{"compound": "CoNi4Cu2", "space_group": "C2/m", "method": "LDA", "density of states within about 0.2 eV of the Fermi level [states/eV per atom]": 1.251, "spin polarisation near the Fermi level [%]": -68.26, "largest spin moment on one atom [μB]": 1.589}
{"compound": "Sr2TeSeS2", "space_group": "Pm", "method": "MS-PBEl", "density of states within about 0.2 eV of the Fermi level [states/eV per atom]": 0.163}
{"compound": "Nb3Mo3PbGe", "space_group": "R3", "system": "[0001] axis strained uniaxially by +2%", "method": "PBEsol", "density of states within about 0.2 eV of the Fermi level [states/eV per atom]": 0.443, "energy relative to the unstrained cell [meV/atom]": 4.503, "uniaxial stress, positive in tension [GPa]": 4.260}
{"compound": "Mo6AlSi", "space_group": "P4/mmm", "method": "MS0", "density of states within about 0.2 eV of the Fermi level [states/eV per atom]": 0.754}